Computed values

Crystal & Symmetry & Case & Method & Calculated band gap [eV] \\
\hline
C$_{4}$H$_{9}$PO$_{4}$Se & Pc & - & HSE06+D3 & 5.00 \\
FeMn$_{2}$TiO$_{6}$ & R3 & - & LDA & 0.00 \\
HfZrCr4 & P-3m1 & - & HSE06 & 0.00 \\
Sc2CdGa2 & P4/mbm & - & HISS & 0.00 \\
BeMg$_{3}$SeTe$_{3}$ & Amm2 & - & PBEsol & 2.03 \\
Sr$_{2}$GeO$_{4}$ & I4/mmm & - & PBEsol & 2.77 \\
B$_{6}$NP$_{4}$As & P3m1 & under 2.5 GPa pressure & r2SCAN0 & 1.91 \\
K2GeF6 & P-3m1 & - & HSE06@PBE & 8.46 \\
ZrTiSi4 & P-1 & +4.5% shear strain between [100] and [010] & HSE06 & 0.00 \\
IrNi3 & C2/m & - & PBEsol & 0.00 \\
ordered LaZnAl$_{0.75}$In$_{0.25}$ & Pm & uniaxial strain ∥ [100]: -2.25% & HSE06 & 0.00 \\
WAlO4 & C2/m & +3% biaxial strain in the (100) plane & DD-r2SCANH & 2.58 \\